Relaxed structures from a DFT study of Ge on Ga's site next to interstitial O in Ga2O3 (C2/m); at a 6-fold site of Ga and a 3-fold site of O

They can include metastable forms, forms that only their symmetry keeps from distorting, and reference structures, such as a clean host or a free molecule. Many lattices were held, and may come from another functional. Learned potentials proposed many of the starting structures, and made any amorphous part.

A supercell with the defect (31 Ga, 1 Ge and 49 O atoms, charge +1), relaxed in r2SCAN:
81
Lattice="-7.5171 -1.5199 5.6388 -6.1283 7.5996 -0.0022 -4.7395 -7.5996 -5.6432" pbc="T T T"
O -8.824 -3.048 -5.317
Ga -6.933 -6.102 -4.607
Ga -6.93 -3.103 -4.611
O -5.013 -6.081 -4.283
O -11.149 -1.515 -4.288
Ga -4.01 -4.57 -3.973
Ga -10.159 -3.042 -4.013
Ga -10.149 0 -3.976
O -7.313 -4.597 -3.451
O -7.303 -1.617 -3.456
O -7.317 -7.605 -3.437
O -7.06 1.018 -3.135
O -9.652 -6.075 -2.203
O -9.684 -3.01 -2.231
O -3.519 -1.546 -2.219
O -9.702 0.016 -2.198
O -9.843 3.067 -2.168
Ga -6.774 -4.567 -1.71
Ga -12.96 -3.033 -1.699
Ga -6.857 -1.534 -1.682
Ga -12.99 0.008 -1.666
O -11.969 -4.546 -1.416
O -11.992 -1.506 -1.384
O -5.824 3.046 -1.399
O -5.861 -3.033 -1.344
O -11.986 1.499 -1.335
Ga -6.678 1.451 -1.349
O -5.765 -0.115 -1.244
Ga -10.058 -7.594 -1.057
Ga -10.083 -4.511 -1.114
Ga -10.077 -1.492 -1.053
Ga -3.869 -0.029 -1.061
Ga -3.95 -3.028 -1.019
Ga -10.07 1.527 -1.038
O -8.133 -4.575 -0.381
O -14.299 -3.071 -0.4
O -8.181 -1.478 -0.358
O -2.017 0.001 -0.354
O -8.166 4.532 -0.375
O -14.299 0.089 -0.26
O -8.18 1.523 -0.302
O -10.223 -5.943 0.281
O -10.201 -3.017 0.317
O -4.092 1.516 0.336
O -16.312 -1.5 0.361
O -4.059 -1.536 0.364
O -10.261 0.025 0.365
O -10.249 3.024 0.375
Ge -14.488 1.679 0.913
Ga -8.323 -2.924 1.022
Ga -14.426 -1.68 0.977
Ga -8.315 6.073 1.04
Ga -8.368 0.034 1.088
Ga -8.349 3.045 1.064
O -12.536 -4.579 1.342
O -12.534 -1.578 1.322
O -6.427 -3.002 1.377
O -6.434 0.02 1.412
O -12.68 1.524 1.388
O -6.416 3.029 1.363
Ga -11.518 -3.075 1.648
Ga -11.622 -0.017 1.645
Ga -11.596 3.05 1.65
Ga -5.405 -1.492 1.658
Ga -5.395 1.522 1.677
O -8.662 -4.483 2.113
O -8.723 -1.481 2.223
O -15.34 0.665 2.198
O -8.722 1.538 2.231
O -8.699 4.567 2.185
O -11.129 -0.008 3.41
O -11.093 3.025 3.407
O -11.055 6.089 3.445
Ga -14.384 3.015 3.93
Ga -8.196 -1.523 3.981
Ga -8.209 1.521 3.983
O -13.362 4.533 4.231
O -7.207 0.003 4.278
Ga -11.426 1.515 4.579
Ga -11.458 4.538 4.563
O -9.549 1.501 5.277

A supercell with the defect (31 Ga, 1 Ge and 49 O atoms, charge +1), relaxed in HSE06:
81
Lattice="-7.5171 -1.5199 5.6388 -6.1283 7.5996 -0.0022 -4.7395 -7.5996 -5.6432" pbc="T T T"
O -8.823 -3.048 -5.308
Ga -6.928 -6.103 -4.604
Ga -6.928 -3.106 -4.606
O -5.003 -6.078 -4.285
O -11.143 -1.512 -4.292
Ga -4.009 -4.568 -3.972
Ga -10.164 -3.039 -4.014
Ga -10.154 0.002 -3.975
O -7.291 -7.604 -3.434
O -7.287 -4.599 -3.447
O -7.278 -1.62 -3.448
O -7.079 1.034 -3.141
O -9.681 -6.074 -2.207
O -9.711 -3.014 -2.23
O -3.544 -1.544 -2.223
O -9.726 0.013 -2.196
O -9.85 3.062 -2.169
Ga -6.766 -4.569 -1.707
Ga -12.959 -3.032 -1.696
Ga -6.846 -1.54 -1.673
Ga -12.979 0.009 -1.663
O -11.98 -4.544 -1.408
O -11.999 -1.507 -1.377
Ga -6.684 1.447 -1.356
O -5.834 3.037 -1.394
O -5.86 -3.039 -1.341
O -11.986 1.5 -1.335
O -5.771 -0.111 -1.248
Ga -10.061 -7.594 -1.062
Ga -10.093 -4.513 -1.114
Ga -10.079 -1.496 -1.051
Ga -3.873 -0.029 -1.064
Ga -3.946 -3.03 -1.025
Ga -10.071 1.526 -1.037
O -8.133 -4.584 -0.39
O -14.303 -3.063 -0.405
O -8.181 -1.486 -0.364
O -2.021 0.002 -0.363
O -8.166 4.532 -0.387
O -14.302 0.1 -0.274
O -8.178 1.519 -0.306
O -10.221 -5.934 0.288
O -10.2 -3.014 0.329
O -4.089 1.517 0.346
O -16.31 -1.5 0.371
O -4.056 -1.537 0.371
O -10.258 0.023 0.376
O -10.245 3.021 0.385
Ge -14.482 1.684 0.9
Ga -8.321 -2.921 1.03
Ga -14.429 -1.685 0.985
Ga -8.312 6.073 1.041
Ga -8.363 0.036 1.092
Ga -8.346 3.044 1.067
O -12.53 -4.579 1.342
O -12.538 -1.572 1.323
O -6.42 -3.002 1.371
O -6.425 0.019 1.404
O -12.677 1.525 1.376
O -6.411 3.032 1.36
Ga -11.529 -3.071 1.644
Ga -11.627 -0.016 1.643
Ga -11.6 3.051 1.647
Ga -5.408 -1.493 1.654
Ga -5.402 1.524 1.673
O -8.634 -4.485 2.11
O -8.696 -1.477 2.227
O -15.323 0.666 2.175
O -8.695 1.538 2.234
O -8.675 4.568 2.186
O -11.152 -0.008 3.408
O -11.119 3.023 3.406
O -11.08 6.088 3.442
Ga -14.376 3.011 3.929
Ga -8.191 -1.522 3.986
Ga -8.205 1.521 3.988
O -13.367 4.533 4.233
O -7.212 0.003 4.284
Ga -11.432 1.513 4.579
Ga -11.462 4.537 4.562
O -9.552 1.503 5.27

A supercell with the defect (31 Ga, 1 Ge and 49 O atoms, charge +1), relaxed in PBEsol:
81
Lattice="-7.5171 -1.5199 5.6388 -6.1283 7.5996 -0.0022 -4.7395 -7.5996 -5.6432" pbc="T T T"
O -8.824 -3.047 -5.318
Ga -6.932 -6.102 -4.604
Ga -6.929 -3.102 -4.608
O -5.012 -6.082 -4.283
O -11.147 -1.514 -4.288
Ga -4.012 -4.571 -3.973
Ga -10.158 -3.04 -4.012
Ga -10.151 0.001 -3.973
O -7.32 -4.597 -3.451
O -7.311 -1.616 -3.455
O -7.324 -7.606 -3.439
O -7.069 1.024 -3.129
O -9.644 -6.074 -2.203
O -9.679 -3.009 -2.231
O -3.51 -1.547 -2.22
O -9.699 0.015 -2.197
O -9.843 3.065 -2.168
Ga -6.77 -4.568 -1.713
Ga -12.962 -3.034 -1.701
Ga -6.858 -1.535 -1.683
Ga -12.988 0.006 -1.67
O -11.973 -4.546 -1.418
O -11.996 -1.508 -1.384
O -5.825 3.044 -1.401
O -5.863 -3.034 -1.345
Ga -6.671 1.448 -1.341
O -11.99 1.497 -1.335
O -5.764 -0.119 -1.244
Ga -10.06 -7.593 -1.06
Ga -10.086 -4.51 -1.119
Ga -10.08 -1.493 -1.053
Ga -3.866 -0.03 -1.067
Ga -3.951 -3.028 -1.023
Ga -10.072 1.526 -1.041
O -8.132 -4.569 -0.384
O -14.299 -3.07 -0.399
O -8.181 -1.477 -0.358
O -2.015 0 -0.355
O -8.165 4.531 -0.374
O -14.298 0.082 -0.262
O -8.178 1.524 -0.299
O -10.23 -5.944 0.276
O -10.202 -3.016 0.317
O -4.092 1.516 0.335
O -16.314 -1.5 0.361
O -4.058 -1.537 0.362
O -10.261 0.025 0.364
O -10.249 3.023 0.373
Ge -14.485 1.679 0.911
Ga -8.321 -2.923 1.025
Ga -14.425 -1.679 0.98
Ga -8.313 6.071 1.041
Ga -8.366 0.035 1.091
Ga -8.348 3.044 1.068
O -12.533 -4.578 1.343
O -12.534 -1.576 1.326
O -6.423 -3 1.378
O -6.43 0.021 1.413
O -12.671 1.525 1.39
O -6.413 3.031 1.364
Ga -11.519 -3.074 1.649
Ga -11.621 -0.017 1.646
Ga -5.402 -1.491 1.659
Ga -5.395 1.523 1.678
Ga -11.593 3.053 1.651
O -8.666 -4.48 2.115
O -8.729 -1.479 2.223
O -15.348 0.663 2.195
O -8.729 1.538 2.232
O -8.708 4.567 2.184
O -11.123 -0.007 3.41
O -11.086 3.027 3.408
O -11.05 6.09 3.445
Ga -14.383 3.012 3.93
Ga -8.195 -1.524 3.979
Ga -8.209 1.52 3.982
O -13.364 4.532 4.23
O -7.211 0.002 4.277
Ga -11.426 1.516 4.576
Ga -11.46 4.54 4.562
O -9.548 1.501 5.278

A supercell with the defect (31 Ga, 1 Ge and 49 O atoms, charge +1), relaxed in RPBE:
81
Lattice="-7.5171 -1.5199 5.6388 -6.1283 7.5996 -0.0022 -4.7395 -7.5996 -5.6432" pbc="T T T"
O -8.833 -3.046 -5.332
Ga -6.945 -6.103 -4.599
Ga -6.94 -3.101 -4.604
O -5.025 -6.086 -4.272
O -11.155 -1.518 -4.275
Ga -4.017 -4.572 -3.976
Ga -10.15 -3.043 -4.011
Ga -10.147 -0.002 -3.974
O -7.362 -1.613 -3.458
O -7.375 -7.608 -3.436
O -7.371 -4.596 -3.446
O -7.056 1.014 -3.116
O -9.59 -6.076 -2.203
O -9.628 -3.007 -2.239
O -3.462 -1.552 -2.224
O -9.652 0.017 -2.207
O -9.823 3.075 -2.174
Ga -6.778 -4.567 -1.718
Ga -12.962 -3.037 -1.705
Ga -6.873 -1.528 -1.695
Ga -13.003 0.006 -1.673
O -11.959 -4.549 -1.434
O -5.867 -3.028 -1.355
O -11.989 -1.505 -1.402
O -5.812 3.054 -1.413
O -11.988 1.495 -1.347
Ga -6.654 1.452 -1.322
O -5.753 -0.128 -1.243
Ga -10.053 -7.593 -1.061
Ga -10.068 -4.508 -1.128
Ga -10.074 -1.489 -1.063
Ga -3.852 -0.03 -1.078
Ga -10.065 1.528 -1.053
Ga -3.954 -3.024 -1.023
O -8.123 -4.567 -0.367
O -14.288 -3.076 -0.393
O -8.158 4.529 -0.36
O -8.174 -1.468 -0.348
O -2.005 -0.001 -0.345
O -8.172 1.528 -0.296
O -14.288 0.077 -0.241
O -10.235 -5.955 0.271
O -10.209 -3.019 0.302
O -16.323 -1.5 0.35
O -10.273 0.027 0.35
O -4.105 1.516 0.321
O -4.066 -1.537 0.355
O -10.261 3.023 0.362
Ge -14.494 1.674 0.929
Ga -8.327 -2.925 1.026
Ga -14.426 -1.675 0.977
Ga -8.321 6.069 1.048
Ga -8.378 0.035 1.096
Ga -8.359 3.044 1.075
O -12.543 -4.575 1.348
O -12.531 -1.584 1.33
O -6.431 -2.997 1.394
O -6.441 0.025 1.433
O -12.681 1.529 1.406
O -6.419 3.028 1.378
Ga -11.621 -0.017 1.645
Ga -11.505 -3.079 1.653
Ga -5.397 -1.486 1.662
Ga -5.384 1.523 1.687
Ga -11.59 3.055 1.654
O -8.716 -4.48 2.122
O -8.779 -1.482 2.227
O -15.358 0.657 2.223
O -8.779 1.537 2.237
O -8.757 4.566 2.192
O -11.08 -0.007 3.4
O -11.036 3.03 3.399
O -11.002 6.093 3.441
Ga -14.396 3.013 3.929
Ga -8.199 -1.525 3.972
Ga -8.212 1.52 3.977
O -13.359 4.531 4.22
O -7.204 0.002 4.266
Ga -11.413 1.52 4.565
Ga -11.452 4.542 4.553
O -9.538 1.498 5.286
